BLYP gives a neutral B interstitial in Hf4Ir3Zn (space group I4/mmm) (32-atom cell) an electronic density of states near the Fermi level (within about 0.4 eV) of 0.573 states/eV per atom.

r2SCAN+SOC gives Rh at the Ir position (RhIr) in IrNiCuS4 (space group Imma, no. 74) (1 of 4 replaced) (remark: doubtful: it includes the strain energy of another functional's geometry) a substitution energy of -0.25 eV.

HSE06 hybrid DFT gives a thin (110)-oriented layer of ZnMgTe2 (approx. thickness 11 Å, Se instead of the outermost Te) a calculated bandgap of 2.61 eV.

DFT (PBEsol) predicts that a neutral Tc vacancy (6-fold site) in Tc2P3 (space group C2/m) (30-atom cell) has an electronic density of states near the Fermi level (within about 0.4 eV) of 0.367 states/eV per atom.

mBEEF gives BiHfMg (space group I4/mmm, no. 139) an electronic density of states near the Fermi level (within about 0.4 eV) of 0.428 states/eV per atom.

DFT (PBEsol) predicts that a thin (110)-oriented layer of V5Ti (around 14 Å thick, {211} surface in the parent cubic setting, substitutional Cr on the outermost V sites) has an electronic density of states near the Fermi level (within about 0.2 eV) of 1.500 states/eV per atom.

PET-MAD-S 1.6 (machine-learned potential) predicts that K at the Sr position (KSr) in AuMg2Sr (space group Cmcm, no. 63) (1 of 8 replaced) has a substitution energy of 1.07 eV.

r2SCAN+rVV10 gives a 2D sheet of GeTiSe3 (space group R-3, no. 148) (N = 2 layers) an average nearest-neighbor distance of 2.512 Å, a thickness between the outermost atoms of 9.543 Å and a mean interlayer distance of 6.176 Å.

optB88-vdW gives W at the Ta position (WTa) (site 3 of 3) in Ta5CN4 (space group P-6m2, no. 187) (doped with 20% tungsten) an electronic density of states near the Fermi level (within about 0.4 eV) of 0.242 states/eV per atom.

HSEsol predicts that IrRu2Si3 (1 0 1) (space group P4/mmm, no. 123) (5.6-Å-thick slab) has a calculated bandgap of 0.00 eV.

HSE06 hybrid DFT gives the (001) surface of BaPtAl2 (space group Cmcm) (3.7 Å film) (remark: doubtful: it includes the strain energy of another functional's geometry) a surface energy per unit area of 1.05 J m-2.

r2SCAN meta-GGA predicts that MgRuIrGe (space group F-43m) has an electronic density of states near the Fermi level (within about 0.4 eV) of 0.387 states/eV per atom.

r2SCAN meta-GGA gives SnCuSb (11-20) (space group P3m1, no. 156) (4.0-Å-thick slab) a vacuum work function of 5.02 eV.

r2SCAN meta-GGA gives F at the S position (FS) (next to 2 Hf) in HfSr2S4 (space group Pbam, no. 55) (1 of 16 replaced) a calculated widest DOS gap near the Fermi level E_F of 2.099 eV and a calculated gap between the highest occupied and lowest unoccupied levels of 0.000 eV.

rVV10 gives RuAg2Br6 (space group R-3, no. 148) a ΔH_f of -0.58 eV atom⁻¹.

HSE06 hybrid DFT gives a neutral Pt vacancy defect (VPt) (5-fold site) in Ga4AuPt3Ba2 (space group P-4m2, no. 115) (30 atoms/cell) an electronic density of states near the Fermi level (within about 0.4 eV) of 0.440 states/eV per atom.